First-principles data

r2SCAN run on WRh3 deposited on AlSb (001) finished: interfacial energy per unit area (γ_int) = 0.16 J/m2
r2SCAN run on PtZn deposited on InAlAs2 (001) finished: interfacial energy per unit area (γ_int) = 0.64 J/m2